First-principles data

[VASP (PBE, k-mesh)] NV⁻ center in 3C-SiC with two Ge cap atoms and C at the back site under (−2, −2, −1)% strain: zero-phonon line = 0.9492 eV, radiative time constant τ_R = 117 ns, Stark-effect dipole Δp_z = 1.42 D
[our DFT code (PBE)] hBN with C on B(0,0) B(1,1) N(0,0) and Be on B(1,0) at (+3, +3)% strain: zero-phonon line = 2.796 eV, S (Huang-Rhys factor) = 0.708, dipole moment difference between excited and ground states = 2.84 D, triplet energy relative to the ground state = 2.61 eV